DFT results

Q: What does B2GP-PLYP-D3(BJ)//ωB97X-D3(BJ) give for the gas-phase ion-pair formation e⁻ + MoCp(CO)2(NO) → MoCp(CO)(NO)⁻ + CO⁺ + e⁻ (remark: not checked against measurements; spin-contaminated)?
A: The thermochemical threshold energy at 0 K is 15.30 eV.

Q: What does DD-RSH-CAM give for Mo_{Dy} in C-type Dy2O3 (8a site, CN = 6 (O), d_avg = 2.28 Å)?
A: The highest stable charge is 3 e and the lowest stable charge is -1 e.

Task: estimate the PBEsol result for Ca-Ti co-doped wurtzite AlN with 8.33% Ca and 8.33% Ti on the cation sites ((0001) layer biaxially strained by +1%, one Al40Ca4Ti4N48 quasirandom cell, no configurational averaging) (remark: the same calculation in r2SCAN+rVV10 missed its lab check).
Answer: electromechanical coupling kt² 13.3 %

Task: estimate the PBE0-D3(BJ)/SMD//B3LYP-D4 result for H3O⁺-assisted cleavage of the Si–O bond by HF in water for the Si(OH)2F-OSi(OH)3 cluster model of SiO2 (associative mechanism, 3 additional explicit waters, preformed etchant complex at 1 mol/L) (remark: this method missed its lab check).
Answer: Gibbs energy of the product complex relative to the separated reactants (25 °C) 13.9 kJ/mol

Task: estimate the RPBE//rev-vdW-DF2 result for MoH2Cp2 adsorbed on Mo(110) precovered with 1.7 (Cp) per nm² (A = 1.75 nm²) (remark: the same calculation in rev-vdW-DF2 missed its lab check on clean surfaces).
Answer: adsorption energy (negative if bound) -1.31 eV

Q: What does r2SCAN+rVV10 give for the reaction SiH2Cl2(g) → SiHCl2* + H* (dissociative adsorption) at neighbouring atoms of two dimers in one row (bare Si and bare Si) on clean Si(001)-2×1 (2.36 nm² cell) (remark: not checked against measurements)?
A: The adsorption energy before reaction (negative if bound) is -0.42 eV.

Task: estimate the rev-vdW-DF2 result for Al(N(CH3)2)I(ads) on Al3Ta(110) (Al-terminated).
Answer: shortest bond from adsorbate Al to surface Ta 2.62 Å, shortest bond from adsorbate Al to surface Al 2.75 Å, shortest bond from adsorbate N to surface Al 2.05 Å, Al-N bond length within the adsorbate 1.95 Å, C-N bond length within the adsorbate 1.48 Å and Al-I bond length within the adsorbate 2.57 Å

Task: estimate the HSE06 ΔSCF on r2SCAN+rVV10 geometries result for a C atom (bonded to H and 2 C; one of 3 alike) of intact adsorbed pyridine on non-crystalline HfO2 carrying 6.7 OH per nm² of surface (surface coverage 0.84 nm⁻²) (remark: not checked against measurements; one small patch, and a learned potential made the glass).
Answer: core-level C 1s binding-energy shift (relative to C bonded to H and 2 C in gaseous pyridine, 1.39 and 1.39 Å from its heavy neighbours) -0.70 eV

Task: estimate the r2SCAN result for H_{i}-Ge_{Al} in sapphire (Al2O3) (charge -2, C3 symmetry, local vibrational mode: the highest of 2, mainly a stretch of Ge-H) (remark: rough, as the stretch pulls hard on its neighbours).
Answer: harmonic wavenumber 2446 cm-1 and harmonic wavenumber (D in place of the defect's H) 1742 cm-1

Task: estimate the PBE0-D3(BJ)//ωB97X-D3(BJ) result for the gas-phase ion-pair formation e⁻ + SiMe3(NC4H8) → SiMe2(NC4H8)⁺ + CH3⁻ + e⁻ (ligand: pyrrolidino) (remark: not checked against measurements).
Answer: thermochemical threshold energy at 0 K 9.12 eV

Q: What does transition-state theory on ωB97M-V//r2SCAN+rVV10 give for the reaction Ru(PhEt)(Et-chd·H)* + H2 → RuH(PhEt)* + Et-chd·H2 on SiO2 (amorphous, 4.1 OH/nm²) with the adsorbate from O-H* + Ru(PhEt)(Et-chd) → O-Ru(PhEt)(Et-chd·H)* (supercell area 1.45 nm², p_gas = 10 Pa) (remark: not checked against measurements; one patch of a glass that a learned potential made; the precursor's own reaction is doubtful; the slab has a lower form)?
A: The Arrhenius activation energy of desorption of the gaseous product (250 °C) is 0.72 eV and the log10 of the rate constant of desorption of the gaseous product in s⁻¹ (250 °C) is 10.5.

Task: estimate the RPBE//r2SCAN+rVV10 result for the reaction HfCp2Cl2 → HfC10H8Cl* + H* + H* + Cl* (in which further bonds part too; HfCp2Cl2 = dichlorobis(cyclopentadienyl)hafnium) on clean W(110) (supercell area of 1.13 nm²) (remark: r2SCAN+rVV10 missed its lab check on barriers; other bonds change too; the adsorbed molecule has a nearly broken bond; the saddle covers only part of the step; the saddle may be that of another motion).
Answer: activation barrier (from the adsorbed state) 0.04 eV

Q: What does HSE06 + Boltzmann transport with a constant relaxation time give for CaF2-type PtGa2 (crystal structure from r2SCAN) (remark: the same calculation in r2SCAN missed its lab check on Hall coefficients for a constant mean free path)?
A: The ordinary weak-field Hall coefficient at 295 K (negative if electron-like) is 1.15 ×10⁻¹⁰ m³/C.

Task: estimate the r2SCAN result for Zr on Al's site next to a vacancy of Al in wurtzite AlN (space group P63mc) (in its lowest form at each charge) (remark: not checked against measurements).
Answer: lowest principal value of the elastic dipole (positive if it expands the crystal) (charge -2, Fermi level at the valence band top) -11.2 eV, middle principal value of the elastic dipole (positive if it expands the crystal) (charge -2, Fermi level at the valence band top) 27.9 eV and highest principal value of the elastic dipole (positive if it expands the crystal) (charge -2, Fermi level at the valence band top) 30.7 eV

Task: estimate the r2SCAN result for an O atom (neighbours Zn at 2.02 Å (which has 4 O), In at 2.21 Å (6 O), In at 2.22 Å (6 O), In at 2.22 Å (6 O); 2.7 Å from the defect) at an O vacancy holding two H (charge +1; as two H on metals; the missing O was bonded to 3 In; nearest metals In at 2.1 Å, In at 2.1 Å, In at 2.2 Å, Zn at 3.3 Å and Zn at 3.4 Å) in indium zinc oxide (amorphous, 5 In per 1 Zn) (remark: a learned potential made the glass; the structure isn't a minimum in HSE06; this form is never the stable one in HSE06).
Answer: net s spin on the atom (in its PAW sphere) 0.003 electrons and net p spin on the atom (in its PAW sphere) 0.080 electrons

Q: What does HISS give for an ordinary bond between two As atoms in the near-interface region of Al2O3 on (001)-oriented, As-terminated In0.5Ga0.5As (1.2 Å into the In0.5Ga0.5As from interface 2, the lower As-terminated (001) face of In0.5Ga0.5As against Al2O3, total charge +1, reaction: among the atoms of As-H-As, a step that breaks As-As and As-H and forms As-As and O-H) (remark: one path at one site in one model; a more direct path may be much lower; more than one step, with one saddle converged; not checked against measurements)?
A: The forward barrier is 2.02 eV and the reverse barrier is 0.81 eV.

Task: estimate the rev-vdW-DF2 result for COH adsorbed on the Si/Ti-terminated Ti5Si3(0001) surface (remark: this method missed its lab check; the program warned about an electronic state).
Answer: formation energy (against CH4(g), H2O(g) and H2(g)) 0.85 eV

Task: estimate the B2GP-PLYP-D3(BJ)//ωB97X-D3(BJ) result for the gas-phase dissociative electron attachment e⁻ + InEtCl → InCl + C2H5⁻ (remark: not checked against measurements).
Answer: thermochemical threshold energy at 0 K 0.72 eV

Task: estimate the ωB97M-V with measured sublimation enthalpies and rev-vdW-DF2's formation energy of the solid result for the reaction NbF5(g) + Si2Cl6(g) + 11/2 H2(g) → NbSi2(s) + 6 HCl(g) + 5 HF(g) (remark: this method missed its lab check).
Answer: reaction enthalpy at 298 K 6.55 eV

Q: What does CCSD(T)//PBE0-D3(BJ) give for the gas-phase reaction CoCl2(NH2Me) → CoCl2 + MeNH2 (remark: the program warned about an electronic state)?
A: The bond dissociation enthalpy at 298 K is 123.1 kJ/mol.

In experiments on Ge (Fd-3m), the defect level above the valence band is 0.16 eV (for Mn, first level of double acceptor) and the defect level below the conduction band is 0.37 eV (for Mn, second level of double acceptor).
Q: What does HISS give for Mn_{Ge} in Ge (total magnetic moment 4 μB for q = -1 and 5 μB for q = -2) (remark: this method missed its lab check)?
A: The transition level above valence band (-1/-2) is 0.45 eV and the transition level below conduction band (-1/-2) is 0.62 eV.

Task: estimate the ωB97M-V/SMD//B3LYP-D4 result for Hf-O bond breaking by NH3(aq) in HfO2 modeled as a Hf(OH)3-OHf(OH)3 cluster (with 3 extra explicit water molecules and 1 M etchant, route where the new group first attaches to the metal) (remark: this method missed its lab check; the change with temperature is unreliable; the metal has fewer neighbors than in many solids, so may react far more easily than its film; the metal may hold too few waters; ωB97M-V's barriers on metals are below measured ones; forms with a further bridge, which can be much lower, were left out).
Answer: Gibbs energy barrier at 80 °C (largest rise from the reactants or any minimum reached first) 69.0 kJ/mol and log10 of the Eyring rate per bond in s⁻¹ (80 °C, 1 mol/L of etchant) 2.7

Task: estimate the transition-state theory on ωB97M-V//r2SCAN+rVV10 result for the reaction O-ZnEt* + H2O → O-Zn(OH)* + C2H6 (co-reactant's ligand exchange; following O-H* + ZnEt2 → O-ZnEt* + C2H6; the grafted Zn is bonded to one O and one OH of the surface) on hydroxylated bixbyite In2O3(111), with 3.4 bridging OH per nm² (1.78 nm² cell) (remark: r2SCAN+rVV10 missed its lab check on barriers).
Answer: log10 of the rate constant of crossing the barrier in s⁻¹ (from the adsorbed state, 400 °C) 3.5

Task: estimate the ωB97M-V//ωB97X-D3(BJ) result for the reactant complex of the gas-phase ligand exchange IrCp(CO)2 + AlH3 → IrH(CO)2 + AlH2Cp (singlet state) (remark: not checked against measurements).
Answer: enthalpy at 298 K relative to the separated reactants -81.6 kJ/mol

Q: What does ωB97M-V/SMD//B3LYP-D4 give for CH3C(O)OOH + SiH(SiH3)2(OSiH3) → CH3COOH + Si(OH)(SiH3)2(OSiH3) (in water) (1 M in pure H2O, no dissociation, no explicit solvent waters) (remark: checked against only a few measurements)?
A: The Gibbs energy of reaction at 25 °C is -434.4 kJ/mol and the electronic energy of reaction is -443.2 kJ/mol.

Q: What does scalar-relativistic r2SCAN give for an isolated system of one neutral iodine atom and one neutral bismuth atom (lowest-energy spin-unrestricted solution found)?
A: The expectation value of S² (2.6 Å apart) is 2.01.

Q: What does HSE06-D3(BJ)//r2SCAN+rVV10 give for the reaction Ge (adatom) + As (top layer) → Ge (top layer) + As (adatom) (incorporation of an adatom) on clean Si(001)-2×1, with its top layer of As (2.36 nm² cell) (remark: not checked against measurements; includes a rearrangement of the surface)?
A: The incorporation energy (negative if favourable) is 0.61 eV.

Q: What does HSE06 on r2SCAN+rVV10 geometries give for polar orthorhombic (Pca21) ZrO2 with Al on 6.25% of the cation sites and compensating vacancies on 1.56% of the O sites ((111) film at -1% biaxial strain, one quasi-random Zr30Al2O63 cell) (remark: not checked against measurements; the polar phase is strongly distorted)?
A: The calculated band gap (counting any defect levels) is 5.20 eV.

Q: What does PBEsol ΔSCF on HSE06 geometries give for a Si atom (bonded to 4 O at 1.58 to 1.65 Å; 0.8 Å into the amorphous SiO2 from the interface) in a stack of atomistic model 2 of the all-amorphous HfO2-on-SiO2 stack (remark: atoms' shifts narrowly missed their lab check; one small model of the interface; the frozen core made Si's shifts 12% too large in test molecules)?
A: The core-level Si 2p binding-energy shift (relative to the mean line inside the amorphous SiO2) is -0.73 eV, the initial-state part of the Si 2p shift (relative to the mean line inside the amorphous SiO2) is -0.36 eV and the final-state (screening) part of the Si 2p shift (relative to the mean line inside the amorphous SiO2) is -0.37 eV.

Q: What does r2SCAN give for O interstitial in low-density amorphous InGaZnO4 (5.24 g/cm³) (site hosting a peroxide anion at net defect charge 0, cation–O distances 2.11 Å (Zn) and 2.21 Å (In) for one atom, 1.90 Å (Ga) and 2.25 Å (In) for the other) (remark: a learned potential made the glass; not checked against measurements, and a related check on crystals missed; a single hole may be bound too weakly; one site in one model)?
A: The transition level below conduction band (0/-1) is 0.78 eV, the transition level below conduction band (-1/-2) is 0.92 eV, the transition level above valence band (0/-1) is 0.46 eV and the transition level above valence band (-1/-2) is 0.33 eV.

Task: estimate the DD-RSH-CAM result for La on Si's site in β-Si3N4 (space group P63/m) (remark: the carriers may be the host's own; this method missed its lab check on levels).
Answer: emission width at 300 K (electron capture at charge 0) 0.76 eV

Q: What does ωB97M-V//ωB97X-D3(BJ) give for the gas-phase ion-pair formation e⁻ + WF6(NHMe2) → WF5(NHMe2)⁺ + F⁻ + e⁻ (remark: not checked against measurements)?
A: The thermochemical threshold energy at 0 K is 8.45 eV.